DFT results

Crystal	Space group	Theory	Result
GaHf₆In	No. 123	r2SCAN	mean Bader charge (Hf) 0.44 e; mean Bader charge (In) -1.29 e; mean Bader charge (Ga) -1.36 e
CuGe₂Y₂	No. 12	r2SCAN	net magnetic moment 0.13 μB per atom
CaCd₂Pd	No. 62	r2SCAN	width of hyperbolic range 0.00 eV; mean interband ε2 from 800 to 2500 nm 37
CsSb₂TlZn₂	No. 164	r2SCAN+rVV10 shifted to the HSE06 gap	refractive index at long wavelengths 3.56; electronic permittivity 12.6; refractive index at 589 nm 5.05; birefringence at long wavelengths 0.763; birefringence at 589 nm 1.681; onset of direct absorption at 1 per μm 1.19 eV
LaYRu2Si4	Pm	r2SCAN	colour CIELAB (L*) 72; colour CIELAB (a*) -1; colour CIELAB (b*) 1; colour CIELAB (C*) 1
Co₆FeSi₃	No. 11	r2SCAN	elastic constant (C11) 395 GPa; elastic constant (C12) 166 GPa; elastic constant (C13) 138 GPa; elastic constant (C22) 405 GPa; elastic constant (C23) 138 GPa; elastic constant (C33) 431 GPa
CrCuPt₂	No. 139	r2SCAN	plasma frequency 2.79 eV; rms Fermi velocity 3.43 ×10⁵ m/s; resistivity times mean free path 25.5 ×10⁻¹⁶ Ω m²; lowest plasma frequency 1.94 eV; highest plasma frequency 3.13 eV; resistivity times mean free path along best axis 21.1 ×10⁻¹⁶ Ω m²
BaO₈P₂Y	No. 12	HSE06	calculated band gap 1.83 eV
Ga₂Rh₂Y	No. 139	r2SCAN	mean Bader charge (Y) 1.82 e; mean Bader charge (Rh) -0.91 e; mean Bader charge (Ga) 0.00 e
RuS₆V₃	No. 2	r2SCAN	formation energy -1.04 eV per atom
Ga₂GeSr₂	No. 12	r2SCAN	nearest neighbours (Ga–Ga) 2.40 Å; nearest neighbours (Ga–Ge) 2.51 Å; nearest neighbours (Sr–Ga) 3.24 Å; nearest neighbours (Sr–Ge) 3.29 Å
Au₂RuY₅	No. 55	r2SCAN	width of hyperbolic range 0.00 eV; mean interband ε2 from 800 to 2500 nm 36
FeNi₃	No. 47	r2SCAN	states at the Fermi level per eV per atom of its element (Fe 3d) 0.46; states at the Fermi level per eV per atom of its element (Ni 3d) 0.71
Ca₂PtRh₃Sn₄	No. 115	r2SCAN	electrons per atom (filled shells, Sn 5p) 2.8; band centre from the Fermi level (filled shells, Sn 5p) -3.31 eV
W8Ru	I4/mmm	r2SCAN	field gradient Vzz (Ru) 6.69 ×10²¹ V/m²; field gradient's asymmetry (Ru) 0.00; quadrupole coupling size (Ru) 74.4 MHz; highest NQR line (Ru) 22.3 MHz
Ba₃Pd₃Pt	No. 12	r2SCAN	states at Fermi level with spin-orbit coupling 0.41 per eV per atom